Computed values

We ran DD-RSH-CAM on a cobalt interstitial defect (Co$_{i}$) in monoclinic ordered Ga$_{0.125}$Al$_{0.875}$N in Cm (an ordered alloy) (remark: a lower state may be missing; less sure for a partly filled d or f shell; this method missed its lab check) and found that its trap level E$_t$ − E$_v$ (+2/+1) is 2.61 eV and its trap depth E$_c$ − E$_t$ (+2/+1) is 3.38 eV.
We ran r2SCAN with HSE06 band edges on iron at the gallium position (FeGa) in rhombohedral ZnInGaO$_4$ (indium gallium zinc oxide) in R3m (remark: less sure for a partly filled d or f shell; the host's gap may be too narrow; this method missed its lab check) and found that its trap level E$_t$ − E$_v$ (+1/0) is 1.36 eV and its trap depth E$_c$ − E$_t$ (+1/0) is 1.67 eV.